Calculated properties

Task: estimate the r2SCAN with HSE06 band edges result for a W$_{\mathrm{V}}$ center in Ba$_2$N$_3$V [Cmce] (defect formation energy minimized over growth conditions) (remark: further charges may be stable).
Answer: defect formation energy at mid-gap -0.70 eV

Task: estimate the r2SCAN with spin–orbit coupling result for holes in Bi4Se5S [C2/m] (remark: The undoped crystal's own electrons and holes change the coefficient by 10 μV/K or more up to 10²⁰ per cm³ at 300 K, up to 10²¹ at 600 K and up to 10²¹ at 900 K, and the second set's often at heavier doping and lower temperature too. Those values, of which some even have their sign reversed, hang on the overlap, and on giving electrons and holes the same relaxation time. r2SCAN can close a real gap. HSE06 gives these bands a gap of 0.07 eV).
Answer: (S²σ/τ)_max at T = 300 K 11 ×10¹⁰ W/(m K² s), (S²σ/τ)_max at T = 600 K 25 ×10¹⁰ W/(m K² s) and (S²σ/τ)_max at T = 900 K 20 ×10¹⁰ W/(m K² s)

Task: estimate the r²SCAN result for PtSn$_2$Sr$_3$ [Pnma].
Answer: V$_{zz}$ at the Pt nucleus 30.0 ×10²¹ V/m² and asymmetry parameter of the electric field gradient at Pt 0.43

Q: What does r²SCAN give for Ca2RhIrO6 [C2/m]?
A: The V$_{zz}$ at the Ir nucleus is -3.04 ×10²¹ V/m², the asymmetry parameter of the electric field gradient at Ir is 0.69, the abs(C$_Q$) for Ir is 60.0 MHz and the Ir NQR frequency ν$_{NQR}$ (highest line) is 32.3 MHz.

Task: estimate the r2SCAN+rVV10 result for Bi (0001) bonded to B-terminated ZrB$_2$ (0001).
Answer: work of adhesion (capped at twice the metal surface energy) 0.48 J m⁻²

Task: estimate the r²SCAN result for the 197Au Mössbauer spectrum of YSc2Au [Cmcm].
Answer: Au Mössbauer ΔE$_Q$ 4.01 mm/s, V$_{zz}$ at the Au nucleus 37.8 ×10²¹ V/m² and asymmetry parameter of the electric field gradient at Au 0.04

Task: estimate the r2SCAN with HSE06 band edges result for interstitial O in ilmenite-type ZnSnO3 [R-3] (in the growth that favours it most).
Answer: energy of formation for net charge +2 with the electron chemical potential at the VBM 1.40 eV

Task: estimate the HSE06 result for melt-quenched amorphous Se$_{0.76}$As$_{0.16}$Sb$_{0.08}$ (remark: a learned potential made the glass; the network and its density may be an artifact of the potential).
Answer: theoretical band gap E$_g$ excluding band-tail states 2.120 eV

Task: estimate the r²SCAN result for Ti3Mn2Cu [P4/mmm].
Answer: universal anisotropy index A^U 0.71

Q: What does r2SCAN with spin–orbit coupling give for free holes in ordered SnSe$_{0.2}$S$_{0.8}$ [C2/m] (remark: The undoped crystal's own electrons and holes change the coefficient by 10 μV/K or more up to 10¹⁹ per cm³ at 300 K, up to 10²⁰ at 600 K and up to 10²⁰ at 900 K, and the second set's often at heavier doping and lower temperature too. Those values, of which some even have their sign reversed, hang on the gap, and on giving electrons and holes the same relaxation time. r2SCAN usually makes a gap too narrow. HSE06 gives these bands a gap of 0.13 eV)?
A: The maximum S²σ/τ at 900 K for abs(S) ≥ 100 μV/K is 100 ×10¹⁰ W/(m K² s).

Q: What does r2SCAN shifted to the HSE06 gap give for K2Cr2TiS6 [C2/m]?
A: The absorption coefficient at 589 nm from direct transitions is 12 per μm.

Q: What does HSE06 with spin–orbit coupling give for free holes in nevskite (bismuth monoselenide) [P-3m1]?
A: The (S²σ/τ)_max at T = 300 K is 4.5 ×10¹⁰ W/(m K² s), the (S²σ/τ)_max at T = 600 K is 4.3 ×10¹⁰ W/(m K² s) and the (S²σ/τ)_max at T = 900 K is 2.8 ×10¹⁰ W/(m K² s).

Q: What does r2SCAN with spin–orbit coupling give for MoFe4Al3 [P4/mmm]?
A: The magnetocrystalline anisotropy constant is 0.081 MJ/m³ and the magnetic anisotropy energy (MAE) is 0.013 meV per magnetic atom.

Q: What does r²SCAN give for AlNiS$_7$Sm$_3$ [P6$_3$]?
A: The Curie-Weiss temperature Θ$_{CW}$ (4f moments not included) is -99 K.

Q: What does r2SCAN with HSE06 band edges give for a Pb$_{\mathrm{Zr}}$ center in ordered PbZr$_{0.8}$Ti$_{0.2}$O$_3$ [Cm] (2a site (0.45, 0, 0.11), most favorable growth conditions for the defect)?
A: The defect formation energy at mid-gap is 0.76 eV.

Q: What does r2SCAN+rVV10 give for Br$_{10}$IrSm$_6$ [P-1]?
A: The closest Sm–Ir contact distance is 2.68 Å and the closest Sm–Br contact distance is 2.84 Å.

Q: What does HSE06 with spin–orbit coupling give for free carriers (electrons) in AsBa$_3$N [C2/m]?
A: The (S²σ/τ)_max at T = 300 K is 8.0 ×10¹⁰ W/(m K² s), the (S²σ/τ)_max at T = 600 K is 24 ×10¹⁰ W/(m K² s) and the (S²σ/τ)_max at T = 900 K is 45 ×10¹⁰ W/(m K² s).

Task: estimate the r²SCAN result for recoil-free γ-ray resonance absorption by gold-197 in Au$_2$CuGaSc$_4$ [R-3m].
Answer: Au Mössbauer ΔE$_Q$ 0.04 mm/s, V$_{zz}$ at the Au nucleus 0.35 ×10²¹ V/m² and asymmetry parameter of the electric field gradient at Au 0.00

Task: estimate the r²SCAN result for Al$_2$Cr$_2$FeMn [P4mm].
Answer: Curie–Weiss θ -1340 K

Task: estimate the r2SCAN with spin–orbit coupling result for AgBaFS [P4/nmm].
Answer: S (undoped, τ ∝ 1/DOS, 900 K) -1014 μV/K

Task: estimate the r2SCAN shifted to the HSE06 gap result for CaPtF5 [C2/c].
Answer: constringence 4.7

Task: estimate the r²SCAN result for Ba3MgAg [Cmcm].
Answer: Fermi-level density of states 0.85 per eV per atom and unenhanced Sommerfeld coefficient γ 10.00 mJ/(mol K²)

Q: What does r2SCAN with spin–orbit coupling give for free holes in ordered Cd$_{0.2}$Zn$_{0.8}$S [P3m1]?
A: The Seebeck coefficient S at T = 600 K and doping concentration 1e+18 cm⁻³ is 589 μV/K, the Seebeck coefficient S at T = 600 K and doping concentration 1e+19 cm⁻³ is 391 μV/K, the Seebeck coefficient S at T = 600 K and doping concentration 1e+20 cm⁻³ is 196 μV/K and the Seebeck coefficient S at T = 600 K and doping concentration 1e+21 cm⁻³ is 69 μV/K.

Q: What does r2SCAN with HSE06 band edges give for W on Nb's site in monoclinic AlNbO4 [C2/m]?
A: The no-phonon line energy for hole trapping by the defect in charge state 0 is 3.55 eV, the relaxation energy E$_{rel}$ (hole capture, initial charge 0) is 0.93 eV, the average phonon energy ⟨ħω⟩ for hole trapping at a defect of charge 0 is 91 meV, the lower-bound estimate of the Huang–Rhys parameter S for hole trapping in charge state 0 is 10.3, the classical hole capture barrier (q = 0) is 1.84 eV and the peak photon energy emitted if hole capture by the 0 charge state is radiative is 2.62 eV.